Calculations on tetragonal Ni2Li2CS (No. 99) with MACE-MPA-0 (machine-learned potential) yield a V/N of 13.0 Å^3/atom.